DFT results

ZrGe2SiO8 in Cmm2
functional: SevenNet-l3i5+D3(BJ) (machine-learned potential)
volume: 10.0 Å³/atom

Cd2C in Fm-3m
functional: LDA
volume: 15.7 Å³/atom